Crystal & Space group & System & Method & Remark & Highest optical phonon frequency at Γ [cm-1] \\
\hline
Al$_{2}$In$_{2}$NAsSb$_{2}$ & Fmm2 & - & MACE-MPA-0 (machine-learned potential) & doubtful: it relaxed to a cell whose proportions differ from the given one's by over 8%; without LO-TO splitting & 569 \\
Cu3AsS4 & I-42m & - & DFT (PBEsol) & without LO-TO splitting & 329 \\
Y$_{2}$Rh & Fm$\bar{3}$m & - & SevenNet-0 (machine-learned potential) & without LO-TO splitting & 161 \\
Cs$_{2}$AgRhH$_{6}$ & P$\bar{3}$m1 & - & HISS & without LO-TO splitting & 1872 \\
solid hydrogen peroxide (HO) & P41212 & at 8 GPa & rVV10 & without LO-TO splitting & 3087 \\
Fe$_{6}$ZnSi & P4/mmm & - & HISS & doubtful: the run may have ended in a false, metastable or unconverged electronic or spin state; without LO-TO splitting & 335 \\
TiMoGe$_{2}$Si$_{2}$ & Amm2 & +2% [001] uniaxial strain, lateral dimensions fixed & DFT (PBEsol) & without LO-TO splitting & 331 \\
Ir$_{5}$Cd & P4/mmm & in the Pt$_{5}$Cd lattice & DFT (PBEsol) & without LO-TO splitting & 188 \\
Ga$_{3}$PAs$_{2}$ & I$\bar{4}$m2 & - & r2SCAN meta-GGA & without LO-TO splitting & 356 \\
sodium metagallate & I$\bar{4}$2d & (100) plane strained biaxially by -1% & DFT (PBEsol) & without LO-TO splitting & 715 \\
Cr$_{2}$GaB & P6$_{3}$/mmc & - & HSE06 hybrid DFT & without LO-TO splitting & 741 \\
AgNiSn & P42/mmc & - & HSE06 hybrid DFT & without LO-TO splitting & 240 \\